Calculated properties

NaLiS2 (P3m1, trigonal)
functional: WC
CBM effective mass: 0.49 m_0

Zr2SbAs3S12 (Pm)
functional: r2SCAN+rVV10
CBM effective mass: 0.86 m_0

Sn5GeSi4 (Imm2)
functional: PW91
CBM effective mass: 0.13 m_0

Sc4AlN5 (C2/m, monoclinic)
functional: DFT-PBE
remark: doubtful: the gap is so narrow that the bands may be inverted
CBM effective mass: 0.27 m_0